DFT-r2SCAN gives an asymmetric Σ75 (3 $\bar{4}$ 0)/(2 $\bar{1}$1 10) coincidence site lattice boundary of 52.2° misorientation in CsCl-type IrAl with Al substituted for Ir (lowest arrangement found, 1.49 antisite atoms per nm²) (remark: not checked against measurements) a segregation energy from a substitutional site in bulk IrAl (negative if bound) (mean per antisite atom) of -2.60 eV.